Computed values

| compound | symmetry | system | theory | result |
|---|---|---|---|---|
| trigonal Fr3RbK2Bi2 | P3m1 | - | PET-MAD-S 1.6 (machine-learned potential) | elastic constant C44 5.74 GPa; Poisson's ratio (Hill average) 0.280; longitudinal speed of sound in a polycrystal 1.872 km/s; transverse speed of sound in a polycrystal 1.035 km/s; elastic Debye temperature 91.47 K |
| Fe3Pd5 | P4/mmm | - | PET-OMat-S (machine-learned potential) | elastic constant C44 87.63 GPa; Poisson's ratio (Hill average) 0.301; longitudinal speed of sound in a polycrystal 4.670 km/s; transverse speed of sound in a polycrystal 2.492 km/s; elastic Debye temperature 342.2 K |
| tetragonal HfCr4Zn3 | P4/mmm | at the lattice parameters of HfCr4Al3 | PET-OMat-S (machine-learned potential) | elastic constant C44 81.33 GPa; Poisson's ratio (Hill average) 0.283; longitudinal speed of sound in a polycrystal 4.828 km/s; transverse speed of sound in a polycrystal 2.657 km/s; elastic Debye temperature 358.6 K |
| tetragonal VMoPd8 | P4/m | - | SevenNet-0 (machine-learned potential) | elastic constant C44 78.37 GPa; Poisson's ratio (Hill average) 0.419; longitudinal speed of sound in a polycrystal 4.455 km/s; transverse speed of sound in a polycrystal 1.661 km/s; elastic Debye temperature 226.9 K |
| Hf6IrCo | I4/mmm | - | MACE-MPA-0 (machine-learned potential) | elastic constant C44 52.55 GPa; Poisson's ratio (Hill average) 0.352; longitudinal speed of sound in a polycrystal 3.616 km/s; transverse speed of sound in a polycrystal 1.729 km/s; elastic Debye temperature 215.6 K |
| tetragonal MnFeCoPt | I-4m2 | at the lattice parameters of MnFeCoNi | SevenNet-l3i5 (machine-learned potential) | elastic constant C44 161.6 GPa; Poisson's ratio (Hill average) 0.374; longitudinal speed of sound in a polycrystal 6.334 km/s; transverse speed of sound in a polycrystal 2.837 km/s; elastic Debye temperature 425.8 K |
| Ca2AgCuAs2 | P-6m2 | - | MACE-MPA-0 (machine-learned potential) | elastic constant C44 29.83 GPa; Poisson's ratio (Hill average) 0.269; longitudinal speed of sound in a polycrystal 4.351 km/s; transverse speed of sound in a polycrystal 2.445 km/s; elastic Debye temperature 290.6 K |
| Pb3ZnSTe3 | R3m | - | LDA | elastic constant C44 -0.88 GPa |
| tetragonal Fe2Co3Cu3 | P-4m2 | - | PET-OMat-S (machine-learned potential) | elastic constant C44 109.6 GPa; Poisson's ratio (Hill average) 0.312; longitudinal speed of sound in a polycrystal 5.391 km/s; transverse speed of sound in a polycrystal 2.820 km/s; elastic Debye temperature 417.1 K |
| Fe2Al | P-3m1 | - | PET-OMat-S (machine-learned potential) | elastic constant C44 68.39 GPa; Poisson's ratio (Hill average) 0.265; longitudinal speed of sound in a polycrystal 6.074 km/s; transverse speed of sound in a polycrystal 3.434 km/s; elastic Debye temperature 492.8 K |
| tetragonal Li3TaSe4 | I-42m | - | PET-OMAD-S (machine-learned potential) | elastic constant C44 5.31 GPa; Poisson's ratio (Hill average) 0.402; longitudinal speed of sound in a polycrystal 2.744 km/s; transverse speed of sound in a polycrystal 1.111 km/s; elastic Debye temperature 128.8 K |
| tetragonal Zn2GeVP4 | I-4 | - | SevenNet-0 (machine-learned potential) | elastic constant C44 21.33 GPa; Poisson's ratio (Hill average) 0.374; longitudinal speed of sound in a polycrystal 4.822 km/s; transverse speed of sound in a polycrystal 2.161 km/s; elastic Debye temperature 265.2 K |